[r2SCAN+rVV10] α-cristobalite SiO2(101) surface with a coverage of 4.9 Cl/nm², etch step (*O)SiCl3 + HF(g) → *OH + SiCl3F(g) (HF breaking the last Si-O back bond; once the site has reacted with 2 HCl), lateral cell size: 1.63 nm²: length of the new oxygen–hydrogen bond in the reaction product = 0.97 Å